Task: estimate the DFT (r2SCAN) result for the a-HfSiO₄–MoPt interface (remark: a learned potential made the glass; this method failed a lab check: effective work function on HfO₂).
Answer: gate electrode EWF 4.60 eV